formula, symmetry, system, functional, calculated electronic band gap [eV]
CsGeSe3, "P-1, #2", on the lattice of CsSnSe3, r2SCAN, 1.34